Calculated properties

hexagonal SrGa$_{2}$As$_{2}$ [P6$_{3}$/mmc], elements: Ga and Sr / DFT (r2SCAN) / lowest Ga–Sr antisite pair formation energy: 2.62 eV